Calculated properties

At the r2SCAN level, an O atom (bonded to 1 In and 2 Ga; 3.75 Å from the defect) at an O vacancy (charge +2; the missing O was bonded to 1 In and 2 Ga; nearest metals Ga at 1.9 Å, Ga at 2.0 Å, In at 2.6 Å, In at 3.0 Å and Zn at 3.5 Å) in a-InGaZnO4 (low density, 5.24 g/cc) (remark: such values missed their lab check; a learned potential made the glass) shows a ¹⁷O quadrupolar coupling constant C_Q of 5.46 MHz and a quadrupole asymmetry parameter η of 0.33.